Computed values

With DFT-r2SCAN, we obtain for Hf2TiNi4Sb4 (I-42m) (remark: signs depend on the cell's orientation) a piezoelectric stress coefficient (e14) of -0.13 C/m² and a piezoelectric stress coefficient (e36) of -0.08 C/m².
With DFT-r2SCAN, we obtain for AuGaS2 (Cc) (remark: signs depend on the cell's orientation) a piezoelectric stress coefficient (e31) of 0.01 C/m², a piezoelectric stress coefficient (e32) of 0.06 C/m², a piezoelectric stress coefficient (e33) of -0.02 C/m² and a piezoelectric stress coefficient (e35) of -0.04 C/m².
Calculations on Cu2ZnSiTe2S2 (C2) with DFT-r2SCAN (remark: signs depend on the cell's orientation) yield a piezoelectric stress coefficient (e14) of 0.06 C/m², a piezoelectric stress coefficient (e16) of 0.02 C/m², a piezoelectric stress coefficient (e21) of 0.06 C/m², a piezoelectric stress coefficient (e22) of 0.07 C/m², a piezoelectric stress coefficient (e23) of 0.05 C/m² and a piezoelectric stress coefficient (e25) of 0.04 C/m².
Calculations on CaY2HfO6 (R3) with DFT-r2SCAN (remark: signs depend on the cell's orientation) yield a piezoelectric stress coefficient (e11) of -0.13 C/m², a piezoelectric stress coefficient (e14) of 0.07 C/m², a piezoelectric stress coefficient (e15) of -0.19 C/m², a piezoelectric stress coefficient (e22) of -0.01 C/m², a piezoelectric stress coefficient (e31) of -0.30 C/m² and a piezoelectric stress coefficient (e33) of -0.71 C/m².
With r2SCAN+rVV10 and r2SCAN, we obtain for Cd4TeSe3 (Pmm2) (remark: signs depend on the cell's orientation) a piezoelectric stress coefficient (e15) of 0.18 C/m², a piezoelectric stress coefficient (e24) of -0.18 C/m², a piezoelectric stress coefficient (e31) of 0.17 C/m², a piezoelectric stress coefficient (e32) of -0.18 C/m² and a piezoelectric stress coefficient (e33) of -0.01 C/m².
Calculations on Y3FeO6 (Cmc2_1) with r2SCAN+U and HSE06 (remark: signs depend on the cell's orientation) yield a piezoelectric stress coefficient (e15) of 0.24 C/m², a piezoelectric stress coefficient (e24) of 0.19 C/m², a piezoelectric stress coefficient (e31) of -0.04 C/m², a piezoelectric stress coefficient (e32) of -0.15 C/m² and a piezoelectric stress coefficient (e33) of 0.23 C/m².
With DFT-r2SCAN, we obtain for Pb4TiO6 (Cc) (remark: signs depend on the cell's orientation) a piezoelectric stress coefficient (e11) of 0.17 C/m², a piezoelectric stress coefficient (e12) of -0.32 C/m², a piezoelectric stress coefficient (e13) of 0.00 C/m², a piezoelectric stress coefficient (e15) of -0.15 C/m², a piezoelectric stress coefficient (e24) of 0.19 C/m² and a piezoelectric stress coefficient (e26) of 0.20 C/m².
With r2SCAN+U and HSE06, we obtain for CuCoAs2O7 (P1) (remark: signs depend on the cell's orientation) a piezoelectric stress coefficient (e11) of -0.87 C/m², a piezoelectric stress coefficient (e12) of -0.14 C/m², a piezoelectric stress coefficient (e13) of -0.67 C/m², a piezoelectric stress coefficient (e14) of 0.17 C/m², a piezoelectric stress coefficient (e15) of -0.64 C/m² and a piezoelectric stress coefficient (e16) of 0.16 C/m².
Calculations on Cu2HgSiSe3S (Cm) with DFT-r2SCAN (remark: signs depend on the cell's orientation) yield a piezoelectric stress coefficient (e11) of 0.18 C/m², a piezoelectric stress coefficient (e12) of 0.03 C/m², a piezoelectric stress coefficient (e13) of 0.05 C/m², a piezoelectric stress coefficient (e15) of -0.50 C/m², a piezoelectric stress coefficient (e24) of 0.40 C/m² and a piezoelectric stress coefficient (e26) of -0.01 C/m².
With r2SCAN+rVV10 and r2SCAN, we obtain for Cu2MgGeTe4 (I-42m) (remark: signs depend on the cell's orientation) a piezoelectric stress coefficient (e14) of 0.01 C/m² and a piezoelectric stress coefficient (e36) of 0.05 C/m².
With DFT-r2SCAN, we obtain for Li2MgSi (P-43m) (remark: signs depend on the cell's orientation) a piezoelectric stress coefficient (e14) of -0.16 C/m².
Calculations on Gd3CuGeS7 (P6_3) with r2SCAN and HSE06 (remark: signs depend on the cell's orientation) yield a piezoelectric stress coefficient (e14) of 0.07 C/m², a piezoelectric stress coefficient (e15) of 0.24 C/m², a piezoelectric stress coefficient (e31) of 0.41 C/m² and a piezoelectric stress coefficient (e33) of -1.67 C/m².
Calculations on BiAsTeSe2 (R3m) with r2SCAN+rVV10 and r2SCAN (remark: signs depend on the cell's orientation) yield a piezoelectric stress coefficient (e15) of 0.55 C/m², a piezoelectric stress coefficient (e22) of -0.07 C/m², a piezoelectric stress coefficient (e31) of 0.15 C/m² and a piezoelectric stress coefficient (e33) of 0.93 C/m².
Calculations on La3NiInS7 (P6_3) with r2SCAN and HSE06 (remark: signs depend on the cell's orientation) yield a piezoelectric stress coefficient (e14) of -0.04 C/m², a piezoelectric stress coefficient (e15) of 0.05 C/m², a piezoelectric stress coefficient (e31) of 0.06 C/m² and a piezoelectric stress coefficient (e33) of -1.00 C/m².
With DFT-r2SCAN, we obtain for BaBe(PO4)F (Cc) (remark: signs depend on the cell's orientation) a piezoelectric stress coefficient (e31) of 0.07 C/m², a piezoelectric stress coefficient (e32) of -0.10 C/m², a piezoelectric stress coefficient (e33) of 0.24 C/m² and a piezoelectric stress coefficient (e35) of 0.07 C/m².
Calculations on GeF2 (germanium difluoride) (P2_12_12_1) with r2SCAN+rVV10 and r2SCAN (remark: signs depend on the cell's orientation) yield a piezoelectric stress coefficient (e14) of 0.28 C/m², a piezoelectric stress coefficient (e25) of 0.18 C/m² and a piezoelectric stress coefficient (e36) of 0.55 C/m².